{"compound": "titanite (CaTiSiO5)", "space_group": "C2/c, no. 15", "method": "HSE", "calculated electronic band gap [eV]": 4.7}
{"compound": "EuZn7V16O48", "space_group": "C2/m, no. 12", "method": "HSE", "calculated electronic band gap [eV]": 0.5}
{"compound": "KNaCaNbAs3", "space_group": "Pnma, no. 62", "method": "HSE", "calculated electronic band gap [eV]": 1.2}
{"compound": "Ba5Ru2O9I2", "space_group": "P63/mmc", "method": "r2SCAN+rVV10", "calculated electronic band gap [eV]": 1.5}
{"compound": "LiCaP", "space_group": "Pnma, no. 62", "method": "DD-RSH-CAM", "calculated electronic band gap [eV]": 2.3}
{"compound": "AuAlS2", "space_group": "P63/mmc, no. 194", "method": "B3LYP", "calculated electronic band gap [eV]": 3.1}
{"compound": "Ba3Mo2O8", "space_group": "C2, no. 5", "method": "r2SCAN+U", "calculated electronic band gap [eV]": 1.6}
{"compound": "Mo4Cr4Tc4Si23", "space_group": "P1, no. 1", "method": "r²SCAN", "calculated electronic band gap [eV]": 0.2}